First-principles data

Task: estimate the PBE+D3(BJ) result for the neutral V_Se defect (site 1 of 6) in ordered Ta0.5Nb0.5S0.5Se1.5 in P3m1 (36-atom cell) (remark: doubtful).
Answer: near-Fermi-level density of states (DOS, window half-width ≈ 0.4 eV) 0.615 states/eV per atom

Q: What does LDA give for ZrTe2 in P-3m1 (under +1% of biaxial strain in the (0001) plane)?
A: The near-Fermi-level density of states (DOS, window half-width ≈ 0.4 eV) is 0.335 states/eV per atom.

Q: What does r2SCAN give for NbSi2 in P3112?
A: The near-Fermi-level density of states (DOS, window half-width ≈ 0.4 eV) is 0.300 states/eV per atom.

Q: What does PBE+D3(BJ) give for Mo2WNbS8 in Pmm2?
A: The near-Fermi-level density of states (DOS, window half-width ≈ 0.4 eV) is 0.233 states/eV per atom.

Q: What does PBE+D3(BJ) give for the neutral Se_W defect (site 1 of 2) in MoW2NbSe8 in Pmm2 (24-atom cell)?
A: The near-Fermi-level density of states (DOS, window half-width ≈ 0.4 eV) is 0.447 states/eV per atom.

Q: What does GFN1-xTB (tight binding) give for the Bi_Nb defect in WNbS2Se2 in P-6m2 (1 in 4)?
A: The near-Fermi-level density of states (DOS, window half-width ≈ 0.4 eV) is 0.399 states/eV per atom.

Q: What does r2SCAN give for ordered SnS0.25Se1.25Te0.5 in P3m1?
A: The near-Fermi-level density of states (DOS, window half-width ≈ 0.4 eV) is 0.226 states/eV per atom.

Q: What does PBEsol give for Ru3Nb in P4/mmm (under -1.6% of biaxial strain in the (001) plane)?
A: The near-Fermi-level density of states (DOS, window half-width ≈ 0.4 eV) is 1.065 states/eV per atom.

Q: What does LDA give for MoNbS4 in Cm (remark: doubtful)?
A: The near-Fermi-level density of states (DOS, window half-width ≈ 0.4 eV) is 0.441 states/eV per atom.

Task: estimate the LDA result for WTaSSe3 in P3m1 (remark: doubtful).
Answer: near-Fermi-level density of states (DOS, window half-width ≈ 0.4 eV) 0.367 states/eV per atom

Task: estimate the r2SCAN result for Ga substituting for Si in WTiSi2 in P-6m2 (5.56% Ga).
Answer: near-Fermi-level density of states (DOS, window half-width ≈ 0.4 eV) 0.468 states/eV per atom

Task: estimate the WC result for a neutral Rh vacancy in Rh3Al in P63/mmc (24-atom cell).
Answer: near-Fermi-level density of states (DOS, window half-width ≈ 0.4 eV) 1.045 states/eV per atom

Task: estimate the PBE result for Nb substituting for Al in Heusler TiAlRu2 in Fm-3m (25% Nb) (remark: doubtful).
Answer: near-Fermi-level density of states (DOS, window half-width ≈ 0.4 eV) 0.419 states/eV per atom

Q: What does PBEsol give for ordered TiSi0.75Ge0.25 in P2/m?
A: The near-Fermi-level density of states (DOS, window half-width ≈ 0.4 eV) is 0.581 states/eV per atom.

Task: estimate the r2SCAN result for Te substituting for S (site 1 of 3) in a sheet of TaSn2S3Se3 (1 in 9).
Answer: near-Fermi-level density of states (DOS, window half-width ≈ 0.4 eV) 0.232 states/eV per atom

Task: estimate the PBEsol result for WGeSi in Cm.
Answer: near-Fermi-level density of states (DOS, window half-width ≈ 0.4 eV) 0.195 states/eV per atom

Task: estimate the LDA result for the neutral V_N defect (next to 4 In and 2 Y) in In3YN4 in Pm-3m (32-atom cell).
Answer: near-Fermi-level density of states (DOS, window half-width ≈ 0.4 eV) 0.099 states/eV per atom

Task: estimate the PBEsol result for Sn2Pb3Ge5 in R3m.
Answer: near-Fermi-level density of states (DOS, window half-width ≈ 0.4 eV) 0.138 states/eV per atom

Task: estimate the r2SCAN result for the neutral V_Zr defect in ZrHf2C3 in P-3m1 (24-atom cell).
Answer: near-Fermi-level density of states (DOS, window half-width ≈ 0.4 eV) 0.284 states/eV per atom

Task: estimate the rev-vdW-DF2 result for Nb substituting for W in WTiSe4 in P-6m2 (1 in 4).
Answer: near-Fermi-level density of states (DOS, window half-width ≈ 0.4 eV) 0.454 states/eV per atom

Q: What does PBEsol give for Nb2CN in P-3m1?
A: The near-Fermi-level density of states (DOS, window half-width ≈ 0.4 eV) is 0.405 states/eV per atom.

Task: estimate the r2SCAN result for Co2YGe2 in I4/mmm (remark: doubtful: the average over energy may be far from the value at the Fermi level itself, and can even change the other way).
Answer: near-Fermi-level density of states (DOS, window half-width ≈ 0.4 eV) 0.561 states/eV per atom

Task: estimate the PBEsol result for Ir3TeSe5 in Cm.
Answer: near-Fermi-level density of states (DOS, window half-width ≈ 0.4 eV) 0.220 states/eV per atom and ΔH_mix relative to IrTe2 (C2/m) and IrSe2 (C2/m) 2.977 meV atom⁻¹

Task: estimate the LAK result for FeZr6Te2 in P-62m.
Answer: near-Fermi-level density of states (DOS, window half-width ≈ 0.4 eV) 0.779 states/eV per atom

Task: estimate the LDA result for the Co_Fe defect in beta-FeB in Pnma (25% Co).
Answer: near-Fermi-level density of states (DOS, window half-width ≈ 0.4 eV) 0.798 states/eV per atom, spin polarisation near the Fermi level -56.35 %, net spin magnetization integrated over the cell 3.264 μB and maximum local spin moment 1.175 μB

Q: What does PBEsol give for the neutral O_i defect in Ru3Ta in Pm-3m (32-atom cell)?
A: The near-Fermi-level density of states (DOS, window half-width ≈ 0.4 eV) is 0.955 states/eV per atom.

Task: estimate the PBE+D3(BJ) result for a neutral S vacancy in Ti2ZrSSe5 in P3m1 (36-atom cell).
Answer: near-Fermi-level density of states (DOS, window half-width ≈ 0.4 eV) 0.367 states/eV per atom

Q: What does AM05 give for the neutral V_Ti defect (site 2 of 2) in Ti3NbO8 in Cmmm (24-atom cell)?
A: The near-Fermi-level density of states (DOS, window half-width ≈ 0.4 eV) is 0.524 states/eV per atom.

Q: What does PW91 give for the Pt_Au defect in face-centered cubic Au (1 in 27) (remark: doubtful)?
A: The near-Fermi-level density of states (DOS, window half-width ≈ 0.4 eV) is 0.222 states/eV per atom.

Task: estimate the r2SCAN+rVV10 result for Cu2Ni in Immm (remark: doubtful).
Answer: near-Fermi-level density of states (DOS, window half-width ≈ 0.4 eV) 0.741 states/eV per atom

Q: What does PBEsol give for the Ge_Al defect in Al4CuTi in I4/mmm (25% Ge) (remark: doubtful)?
A: The near-Fermi-level density of states (DOS, window half-width ≈ 0.4 eV) is 0.426 states/eV per atom.

Q: What does TPSS give for Fe4CrB2Si in I4/mcm?
A: The near-Fermi-level density of states (DOS, window half-width ≈ 0.4 eV) is 0.819 states/eV per atom, the spin polarisation near the Fermi level is -17.18 % and the maximum local spin moment is 1.479 μB.